nitrogen on the oxygen site near the Al$_2$O$_3$/Al$_{0.25}$Ga$_{0.75}$N(0001) interface, 1.1 Å into amorphous Al$_2$O$_3$ from interface 2 (N face, (000$\bar{1}$), of Al$_{0.25}$Ga$_{0.75}$N), site bonded to 3 Al / HISS (remark: one site in one model; shallow levels aren't counted) / most stable defect charge state with the Fermi energy at the valence-band maximum of Al$_{0.25}$Ga$_{0.75}$N: 1 e / equilibrium charge state with E$_F$ at the conduction band edge of Al$_{0.25}$Ga$_{0.75}$N: -1 e